Within RPBE ΔSCF on r²SCAN+rVV10 geometries, a Co atom (in C12H10Co2O6; bonded to 5 C and Co, and to Al of the surface; one of 2 alike) of reacted dicobalt hexacarbonyl tert-butylacetylene (rearranged) on bare Al(111) (coverage 0.91 per nm²) (remark: not checked against measurements; other products may be lower; less sure for a transition metal in a compound) is found to have a core-level Co 2p3/2 binding-energy shift (relative to Co bonded to 5 C and Co in gaseous CCTBA, after adding the adsorbate-free surface's work function) of -2.66 eV. Within PBEsol ΔSCF on r²SCAN+rVV10 geometries, a Co atom (bonded to 3 C and Co, and to Rh of the surface) of intact adsorbed dicobalt hexacarbonyl tert-butylacetylene on clean Rh(111) surface (adsorbate coverage of 1.01 per nm²) (remark: not checked against measurements; partly dissociated, with a bond stretched by over 18%; at best metastable, as a reacted form is lower; less sure for a transition metal in a compound) is found to have a core-level Co 2p3/2 binding-energy shift (relative to Co bonded to 5 C and Co in gaseous CCTBA, after adding the adsorbate-free surface's work function) of -2.80 eV. A surface Co atom (bonded to 9 Co, and to C of the adsorbate; 0.1 Å above the adsorbate-free surface's top heavy atom; one of 3 alike) beside reacted COS (split into CO (on Co) and S (on Co)) on clean Co(0001) surface (adsorbate coverage of 1.19 per nm²) was studied in r²SCAN ΔSCF on r²SCAN+rVV10 geometries (remark: its lab check passed, but had no case like this; other products may be lower; about the mean of a spin-split line), where its Co 2p3/2 binding energy shift relative to the substrate peak equals -0.09 eV, its Co 2p3/2 BE shift from the substrate line (initial-state part only) equals -0.13 eV and its final-state (screening) contribution to the Co 2p3/2 binding energy shift from the substrate line equals 0.04 eV. A surface Co atom (bonded to H and 7 Si, and to C of the adsorbate; 0.4 Å below the adsorbate-free surface's top heavy atom) beside intact adsorbed NiCp2 on (111)-oriented CoSi2 with a bare surface ending in the atomic planes Si, Co, Si (adsorbate coverage of 0.91 per nm²) was studied in r²SCAN ΔSCF on r²SCAN+rVV10 geometries (remark: its lab check passed, but had no case like this; partly dissociated, with a bond stretched by over 18%), where its Co 2p3/2 binding energy shift relative to the substrate peak equals -0.09 eV, its Co 2p3/2 BE shift from the substrate line (initial-state part only) equals 0.06 eV and its final-state (screening) contribution to the Co 2p3/2 binding energy shift from the substrate line equals -0.15 eV. Within HSE06 ΔSCF on r²SCAN+rVV10 geometries, a Co atom (bonded to 5 C and Co) of intact adsorbed dicobalt hexacarbonyl tert-butylacetylene on pristine p(2×2)-reconstructed Ge(100) with buckled dimers (adsorbate coverage of 0.78 per nm²) (remark: not checked against measurements; partly dissociated, with a bond stretched by over 18%; less sure for a transition metal in a compound) is found to have a core-level Co 2p3/2 binding-energy shift (relative to Co bonded to 5 C and Co in gaseous CCTBA) of -1.17 eV. Within PBEsol ΔSCF on r²SCAN+rVV10 geometries, a Co atom (in C6H5CoO; bonded to 6 C, and to 3 Cu of the surface) of the adsorbed product of the step CoCp(CO)2 → Co(C5H5)(CO)* + CO* on clean Cu(111) surface (adsorbate coverage of 1.14 per nm²) (remark: not checked against measurements; not fully relaxed in its magnetic state; the product may have lower forms; less sure for a transition metal in a compound) is found to have a core-level Co 2p3/2 binding-energy shift (relative to Co bonded to 7 C in gaseous CoCp(CO)2, after adding the adsorbate-free surface's work function) of -2.91 eV.